DFT results

EuAu2In (Cmcm) was studied in GGA-PBE, where its maximum local moment m_max equals 6.73 μ_B, its magnetic polarization J equals 0.00 T, its Fermi-level spin polarization magnitude equals 0.0 % and its energy by which FM order is favored over the best competing order equals -7 meV per magnetic atom.